First-principles data

## Co₃AlSi₅ (100) [C2/c], 11.4 Å film
HSE06 results
work function: 5.0 eV

## TaPt [P4/nmm]
MACE-MPA-0 (machine-learned potential) results
shear modulus (Hill average): 78.52 GPa
Young's modulus (Hill average): 210.7 GPa
elastic constant C11: 270.2 GPa
elastic constant C12: 211.8 GPa
elastic constant C13: 169.3 GPa
elastic constant C33: 356.9 GPa

## Y₆In₃O₂ (101) [I4/mmm], 4.6 Å film
r2SCAN+rVV10 results
work function: 2.7 eV

## La₂GaSi₅ [Amm2]
r²SCAN results
density: 4.999 g/cm³
mean distance to the nearest neighbour: 2.658 Å
mean distance from Si to its 6 nearest neighbours: 2.643 Å